DFT results

crystal & symmetry & case & theory & remark & result \\
\hline
BaSrRhH5 & Imm2 & -1.2% uniaxial strain along [100] & vdW-DF-cx & - & electron band mass 0.65 m0 \\
trigonal AgCuTiF₈ & No. 156 & at p = 16 GPa & LDA & doubtful & DOS within ~0.4 eV of EF 0.507 states/eV per atom; maximum spin magnetic moment on a single atom 0.000 μB \\
tetragonal AgCu₂Zn & No. 123 & - & PBEsol & without LO-TO splitting & ω_max(Γ) 221 cm^-1 \\
hexagonal ZnCuAs & No. 186 & biaxially strained by -4.5% in the (112̄0) plane & SevenNet-0 (machine-learned potential) & - & E_strain 24.97 meV/atom; direction-averaged in-plane stress σip (positive for tension) -5.287 GPa \\
rhombohedral AlRhSr₂ & No. 160 & - & PBEsol & - & DOS within ~0.2 eV of EF 0.729 states/eV per atom; Fermi velocity averaged over the Fermi surface 4.188 10⁵ m/s \\
orthorhombic W₅NbTa₂ & No. 42 & - & HSE12s+SOC & - & calculated VBM–CBM gap 0.0 eV \\
Zr2PdAg3Al2 & P3m1 & - & MACE-MPA-0 (machine-learned potential) & - & formation energy per atom -0.3 eV atom⁻¹ \\
tetragonal SnInSb & No. 107 & lattice fixed to that of InSnBi & r2SCAN & doubtful & Fermi velocity averaged over the Fermi surface 9.007 10⁵ m/s \\
cubic InCdLi₂ & No. 216 & - & PBEsol & - & stiffness matrix element C44 44.55 GPa; Poisson's ratio (Voigt–Reuss–Hill average) 0.259 \\
monoclinic C₃H₃BrN₂O₃ & No. 11 & - & r2SCAN+D3(BJ) & - & mean atomic volume 12 Å3/atom \\
orthorhombic Y₄As₃Bi & No. 65 & - & LDA & - & DOS within ~0.2 eV of EF 0.127 states/eV per atom \\
tetragonal Hg₄CdSe₅ & No. 82 & biaxially strained by -3% in the (001) plane & PBEsol & - & calculated VBM–CBM gap 0.0 eV \\
triclinic C₈H₆N₂O₂Te₄ & No. 2 & biaxially strained by -2% in the (010) plane & r2SCAN+D3(BJ) & - & largest H–ligand distance in the first coordination shell 1.091 Å \\
InGaSe2 & Imma & - & HSE06 & - & DOS within ~0.4 eV of EF 0.298 states/eV per atom \\
hexagonal ZnMn₃C₂ & No. 194 & moments aligned ferromagnetically & r2SCAN & doubtful & K0 162 GPa \\
cubic PbLiBr₃ & No. 221 & - & PBEsol & - & stiffness matrix element C44 1.70 GPa; Poisson's ratio (Voigt–Reuss–Hill average) 0.360 \\
orthorhombic AlO & No. 44 & biaxially strained by -3% in the (010) plane & PBEsol & - & mean atomic volume 14 Å3/atom \\
orthorhombic InWO₄ & No. 65 & under uniaxial strain of -2% in the [010] direction & PBEsol & - & DOS within ~0.2 eV of EF 0.214 states/eV per atom; E_strain 4.334 meV/atom; uniaxial tensile stress (negative in compression) -5.543 GPa \\
tetragonal TiZrSnBaO₆ & No. 99 & biaxially strained by -1.5% in the (001) plane & r2SCAN & - & hole conductivity effective mass (directional harmonic mean) 0.732 m0; E_strain 3.271 meV/atom; direction-averaged in-plane stress σip (positive for tension) -2.530 GPa \\
cubic SnIrHfLi & No. 216 & - & DD-PBE0 & - & calculated VBM–CBM gap 2.1 eV \\
cubic GaPtHfLi & No. 216 & - & LDA & - & electron band mass 1.97 m0 \\
Ti7Mo & P4/mmm & - & PBEsol & - & mean atomic volume 16 Å3/atom \\
cubic InNiPtMg & No. 216 & under uniaxial strain of -1% in the [111] direction & vdW-DF3-opt2 & - & mean atomic volume 16 Å3/atom \\
Pd2Ge & P63/mmc & - & AM05 & - & mean atomic volume 15 Å3/atom \\
hexagonal Ni₅Ir & No. 189 & at p = 4 GPa & v2-sregTM & - & DOS within ~0.2 eV of EF 1.376 states/eV per atom; electron spin polarization in an energy window around EF -59.59 %; maximum spin magnetic moment on a single atom 0.749 μB \\
Hf8Ni4As3P & Cm & - & MGGAC & - & DOS within ~0.4 eV of EF 0.577 states/eV per atom \\
TlGaCl6 & C2 & - & r2SCAN & doubtful: it includes the strain energy of another functional's geometry & formation energy per atom -1.1 eV atom⁻¹ \\
trigonal CrMo₂NbN₄ & No. 156 & P3m1 configuration, 9% heteroatomic pairs & r2SCAN & - & lattice constant a 2.844 Å; lattice parameter c 11.13 Å; crystal density 8.366 g/cm³; mean distance to the closest neighbouring atom 2.132 Å \\
rhombohedral WV₃Ta₂ & No. 166 & biaxially strained by +2% in the (112̄0) plane & MS1 & doubtful: the average over energy may be far from the value at the Fermi level itself, and can even change the other way & DOS within ~0.2 eV of EF 0.536 states/eV per atom \\
tetragonal CuO & No. 131 & biaxially strained by +0.75% in the (110) plane & PBEsol & - & DOS within ~0.2 eV of EF 0.553 states/eV per atom; Fermi velocity averaged over the Fermi surface 3.025 10⁵ m/s; E_strain 0.479 meV/atom; direction-averaged in-plane stress σip (positive for tension) 1.006 GPa \\
trigonal Al₂RuBi₃O₉ & No. 164 & - & HSE03 & - & magnetic moment 0.1 Bohr magnetons per atom \\
cubic ZnIr₇ & No. 225 & - & GFN1-xTB (tight binding) & - & softest optical mode frequency at q = 0 (negative if unstable) 10.83 cm^-1 \\